With r2SCAN, we obtain for chlorine on the selenium site (site 2 of 2) in ordered BaS$_{0.2}$Se$_{0.8}$ in Immm, orthorhombic (substitution level 1/20) a cell parameter a of 4.658 Å, a cell parameter along the b axis of 6.594 Å, a lattice parameter c of 23.31 Å, an average distance from the dopant site to its 6 nearest neighbors of 3.389 Å and a relative change in volume per atom of -0.528 %.
Calculations on CoCrTa$_2$ in P4/mmm, tetragonal with r2SCAN yield a cell parameter a of 3.082 Å, a lattice parameter c of 6.014 Å, a crystallographic density D$_x$ of 13.75 g/cm³, an average nearest-neighbor distance of 2.645 Å and a Ta–neighbour distance averaged over the 14 closest atoms of 2.823 Å.
Calculations on PbO in P6$_3$mc, hexagonal with r²SCAN+rVV10 yield a cell parameter a of 3.982 Å, a lattice parameter c of 12.19 Å, a crystallographic density D$_x$ of 8.857 g/cm³, an average nearest-neighbor distance of 2.244 Å and an average spacing between adjacent layers of 6.095 Å. Measurements on PbO (phase not stated) find a density of 9.14 g/cm³ (298 K).
With HSE06, we obtain for tungsten on the molybdenum site (site 1 of 2) in Mo$_2$AgLaO$_8$ in I-4, tetragonal (25% W substitution) a cell parameter a of 5.399 Å, a lattice parameter c of 11.69 Å, an average distance from the dopant site to its 4 nearest neighbors of 1.778 Å and a relative change in volume per atom of 0.228 %.
With r2SCAN, we obtain for Pd$_{13}$Pt$_3$ in Amm2, orthorhombic a cell parameter a of 7.811 Å, a cell parameter along the b axis of 7.825 Å and a lattice parameter c of 7.831 Å.
With r2SCAN, we obtain for Pd$_3$ScMg$_2$ in P4/mmm, tetragonal a cell parameter a of 3.252 Å and a lattice parameter c of 9.368 Å.
With r2SCAN, we obtain for SnCr$_4$ in I4/m, tetragonal a cell parameter a of 6.598 Å, a lattice parameter c of 2.983 Å, a crystallographic density D$_x$ of 8.355 g/cm³, an average nearest-neighbor distance of 2.508 Å and a Sn–neighbour distance averaged over the 14 closest atoms of 2.770 Å.
With r2SCAN, we obtain for sulfur on the selenium site in Sc$_3$SiSe$_2$ in Immm, orthorhombic (25% S substitution) a cell parameter a of 3.833 Å, a cell parameter along the b axis of 5.410 Å, a lattice parameter c of 11.60 Å, an average distance from the dopant site to its 6 nearest neighbors of 2.692 Å and a relative change in volume per atom of -2.229 %.
Calculations on Mg$_3$Se$_2$Te in Cc, monoclinic with HSE06 yield a cell parameter a of 7.492 Å, a cell parameter along the b axis of 12.99 Å, a lattice parameter c of 7.482 Å, a crystallographic density D$_x$ of 3.465 g/cm³, an average nearest-neighbor distance of 2.613 Å and a β angle of the conventional unit cell of 109.3 deg.
With rVV10, we obtain for cadmium on the silicon site in InSiTe$_3$ in P-31m, trigonal (substitution level 1/6) a cell parameter a of 7.252 Å, a lattice parameter c of 7.110 Å, an average distance from the dopant site to its 4 nearest neighbors of 2.754 Å and a relative change in volume per atom of 0.240 %.
Calculations on Au substituting for Ni (site 2 of 2) in Ni3GeS2Se2 in C2 (1 in 12) with r2SCAN yield a cell parameter a of 11.86 Å, a cell parameter along the b axis of 5.260 Å, a lattice parameter c of 5.263 Å, an average distance from the dopant site to its 4 nearest neighbors of 2.517 Å and a relative change in volume per atom of 2.068 %.
With HSE06, we obtain for MoCa$_2$N$_3$ in P-1, triclinic a cell parameter a of 5.776 Å, a cell parameter along the b axis of 5.913 Å, a lattice parameter c of 6.490 Å, a crystallographic density D$_x$ of 4.014 g/cm³, an average nearest-neighbor distance of 2.024 Å and a smallest interatomic separation of 1.793 Å.
Calculations on bismuth on the arsenic site in As$_2$Te$_3$ in P-1, triclinic (substitution level 1/18) with r²SCAN+D3(BJ) yield a cell parameter a of 4.060 Å, a cell parameter along the b axis of 4.063 Å, a lattice parameter c of 10.26 Å, an average distance from the dopant site to its 6 nearest neighbors of 3.089 Å and a relative change in volume per atom of 1.760 %.
With r2SCAN, we obtain for InNaP in C2/m, monoclinic a cell parameter a of 10.31 Å, a cell parameter along the b axis of 4.117 Å and a lattice parameter c of 7.272 Å.
With r2SCAN, we obtain for As substituting for Si (site 1 of 5) in Ge8Si5C3 in Cm (1 in 15) a cell parameter a of 6.360 Å, a cell parameter along the b axis of 3.671 Å, a lattice parameter c of 24.39 Å, an average distance from the dopant site to its 4 nearest neighbors of 2.391 Å and a relative change in volume per atom of 0.320 %.
With r2SCAN, we obtain for copper on the magnesium site in Rh$_3$MgB in C2, monoclinic (substitution level 1/6) a cell parameter a of 5.600 Å, a cell parameter along the b axis of 8.154 Å, a lattice parameter c of 2.863 Å, a mean distance between the dopant and the closest atom of 2.178 Å and a relative change in volume per atom of -1.054 %.